DFT results

Formula; Space group; Functional; Remark; Result
LuCm(PO4)2; I-4m2; hybrid DFT (HSE06); -; "calculated lowest direct bandgap 7.20 eV; calculated E_gap with SO coupling 6.14 eV"
prilocaine; P-1; hybrid DFT (HSE06); -; "calculated lowest direct bandgap 5.29 eV; calculated E_gap with SO coupling 5.29 eV"
C10H20CaN2O8S2; P-1; r2SCAN+rVV10; -; calculated lowest direct bandgap 5.59 eV
Na2CeUS4; P2/m; hybrid DFT (HSE06); -; calculated lowest direct bandgap 0.72 eV
BaBiAlO4; P21/m; hybrid DFT (HSE06); -; "calculated lowest direct bandgap 4.15 eV; calculated E_gap with SO coupling 3.99 eV; calculated direct band gap with SOC 3.99 eV"
C12H20MnN6O8S2; C2/m; hybrid DFT (HSE06); -; calculated lowest direct bandgap 2.66 eV
GaZrBr5; C2/c; hybrid DFT (HSE06); -; "calculated lowest direct bandgap 2.62 eV; calculated E_gap with SO coupling 2.60 eV"
Na2YIO6; P21/c; hybrid DFT (HSE06); -; "calculated lowest direct bandgap 4.67 eV; calculated E_gap with SO coupling 4.68 eV; calculated direct band gap with SOC 4.68 eV"
YAsO3; P21/m; hybrid DFT (HSE06); -; "calculated lowest direct bandgap 3.88 eV; calculated E_gap with SO coupling 3.73 eV"
TlBSe3; Cc; hybrid DFT (HSE06); -; "calculated lowest direct bandgap 2.19 eV; calculated E_gap with SO coupling 1.57 eV; calculated direct band gap with SOC 2.06 eV"
HoWO4Cl; C2/m; DFT (r2SCAN); 4f levels left out; "calculated lowest direct bandgap 3.95 eV; calculated E_gap with SO coupling 3.55 eV; calculated direct band gap with SOC 3.89 eV"
sodium iron double molybdate; C2/c; hybrid DFT (HSE06); -; calculated lowest direct bandgap 3.78 eV
ErMn2O5; Pbam; hybrid DFT (HSE06); 4f levels left out; calculated lowest direct bandgap 3.10 eV
strontium thioindate; Cccm; r2SCAN+rVV10; -; calculated lowest direct bandgap 2.74 eV
Ag2MgF4; Cmmm; GW (G0W0 from r2SCAN); -; "calculated lowest direct bandgap 4.53 eV; Z(VBM) 0.77; renormalisation factor Z at the conduction-band minimum 0.85; calculated E_gap with SO coupling 4.06 eV; calculated direct band gap with SOC 4.46 eV"
CsFe4HC13O13; Cc; r2SCAN+rVV10; -; calculated lowest direct bandgap 1.75 eV
CeYS3; Pnma; hybrid DFT (HSE06); -; calculated lowest direct bandgap 1.57 eV
GaAl2SnSe6; C2/c; hybrid DFT (HSE06); -; "calculated lowest direct bandgap 0.62 eV; calculated E_gap with SO coupling 0.45 eV"
CaMgNp2O8; Cmmm; hybrid DFT (HSE06); -; calculated lowest direct bandgap 3.30 eV
K2LiSrCl5; Cmc21; hybrid DFT (HSE06); -; "calculated lowest direct bandgap 6.54 eV; calculated E_gap with SO coupling 6.53 eV"
Li3PmTm2Te6; C2/m; hybrid DFT (HSE06); 4f levels left out; "calculated lowest direct bandgap 2.21 eV; calculated E_gap with SO coupling 1.25 eV; calculated direct band gap with SOC 2.09 eV"
CuSnSbO6; P42nm; hybrid DFT (HSE06); -; "calculated lowest direct bandgap 2.40 eV; calculated E_gap with SO coupling 2.26 eV"
ordered BaTe0.2S0.8; C2/m; GW (G0W0 from r2SCAN); -; "calculated lowest direct bandgap 3.41 eV; Z(VBM) 0.78; renormalisation factor Z at the conduction-band minimum 0.82; calculated E_gap with SO coupling 3.14 eV; calculated direct band gap with SOC 3.31 eV"
K2WF6; C2/m; hybrid DFT (HSE06); -; calculated lowest direct bandgap 2.16 eV